GeSiSO3 (P1, No. 1) / PBEsol / energy of mixing from GeSiO4 and GeSiS4 in the I-4 structure 39.90 meV/atom
GeSiS2O2 (C2) / PBE+D3(BJ) (remark: doubtful: it includes the strain energy of another functional's geometry) / energy of mixing from GeSiO4 and GeSiS4 in the I-4 structure 62.93 meV/atom